Calculated properties

rev-vdW-DF2 gives a 4-atom platinum cluster supported on β-Si₃N₄(10-10) bearing 4.5 NH₂ and 4.5 NH per square nanometre (lowest-energy structure found, unreacted with the surface) (remark: the same calculation in r2SCAN+rVV10 missed its lab check; rests on an intact structure that is metastable against reacting with the surface) an energy per atom relative to the bulk metal of 1.83 eV and a fragmentation energy into adsorbed clusters of 2 and 2 atoms of 2.95 eV. r2SCAN+rVV10 predicts that a surface Si atom (bonded to Si and 2 Ge, and to In of the adsorbate; 1.9 Å below the adsorbate-free surface's top heavy atom) beside reacted InMe3 (split into CH3ClIn (with Cl from the slab, on Si) and C2H6 (with no bond to the surface)) on (100)-oriented Si₀.₅Ge₀.₅ in the 2×1 dimer reconstruction with one chemisorbed Cl at every dimer atom (coverage = 0.82/nm2) (remark: one random arrangement of the alloy; other products may be lower) has a bond length d(Si-Si) of 2.37 Å, a shortest Si–Ge bond of 2.41 Å, a longest Si–Ge bond length of 2.46 Å and a length of the Si-In bond to the adsorbed species of 2.62 Å. transition-state theory on ωB97M-V//r2SCAN+rVV10 gives the reaction O-H* + NiCp2 → O-Ni(C5H5)* + CpH (first ligand exchange) on hydroxyl-covered α-Al₂O₃(0001) surface bearing 15.3 bridging OH groups nm⁻² (1.37 nm² simulation cell) (remark: r2SCAN+rVV10 missed its lab check on barriers) a base-10 logarithm of the rate constant (s⁻¹) at 100 °C, with the adsorbed state as the initial state of -12.1, a base-10 logarithm of the rate constant (s⁻¹) at 200 °C, with the adsorbed state as the initial state of -6.8, a base-10 logarithm of the rate constant (s⁻¹) at 300 °C, with the adsorbed state as the initial state of -3.3 and a base-10 logarithm of the rate constant (s⁻¹) at 400 °C, with the adsorbed state as the initial state of -0.8. ωB97M-V/SMD//B3LYP-D4 predicts that the first transition state in the aqueous cleavage of the Si-O bond of Si(CH3)(OH)2-OH (a cluster model of a low-k organosilicate) by water (helped by H3PO4) (3 further explicit waters, etchant at 1 mol/L, associative path; at this point: Si-O forms and 2 H transfers) has a WBI of the Si–O bond to the leaving group of 0.51, an IAO charge on the central Si atom of 1.80 e, a net atomic charge of the leaving O from IAO population analysis of -0.75 e and a Si-O WBO (bond being formed) of 0.23. r2SCAN on HSE06 geometries gives the S(O)-V(O) associate in alpha-quartz silica (space group P3₂21) (charge -1, spin 1/2, about C1 symmetry, nucleus: Si with 3 O at 1.66 to 1.68 Å and 1 Si at 2.37 Å, 2.37 Å from the atom with the most spin) (remark: a lower, rearranged state exists; the isotropic part lacks core polarization) an isotropic ²⁹Si hyperfine parameter A_iso of -490 MHz and a ²⁹Si anisotropic hyperfine parameter b (with A∥ = a + 2b) of -26.8 MHz. binary-encounter-Bethe (BEB) theory on G0W0 levels//ωB97X-D3(BJ) gives gaseous Mo(PMe3) (name: (trimethylphosphine)molybdenum) (remark: not checked against measurements; a ground state's spin is unsure) a maximum total electron-impact ionization cross section of 22.0 Å² and an electron energy at the peak of the ionisation cross section of 61 eV. r2SCAN with HSE06 band edges gives Er on B's site in Al7BN8 (space group Cm) (an ordered alloy, with the pure elements as reservoirs) (remark: not converged with the cell's size; the guest's 4f shell is frozen; not checked against measurements) an energy of defect formation with the Fermi level at the gap centre of -2.31 eV and a favored charge state for the Fermi level at the gap center of 0.00 e. RPBE ΔSCF on r2SCAN+rVV10 geometries predicts that a C atom (bonded to H, 2 C and Mo; C-C 1.45 to 1.46 Å, C-Mo 2.23 Å) of intact adsorbed Mo(C6H6)2 on bare Co(0001) (coverage 1.19 per nm²) (remark: not checked against measurements; partly dissociated, with a bond stretched by over 18%) has a core-level C 1s binding-energy shift (relative to C bonded to H, 2 C and Mo in gaseous Mo(C6H6)2, after adding the adsorbate-free surface's work function) of -1.32 eV.